DFT (r2SCAN) predicts that CsRb2TlCl6 (space group R3) has a total (electronic + ionic) dielectric constant of 5.9.